We ran r2SCAN on grain boundary diffusion of Ti along the Σ5 (310)[001] symmetric tilt grain boundary in fcc Ir (remark: this method missed its lab check) and found that its migration barrier of the pair of substitutional Ti and a vacancy on Ir sites (along [001]) is 1.74 eV, its migration barrier of the pair of substitutional Ti and a vacancy on Ir sites (along [1-30]) is 2.08 eV and its migration barrier of the Ti interstitial or interstitialcy (along [001]) is 0.98 eV.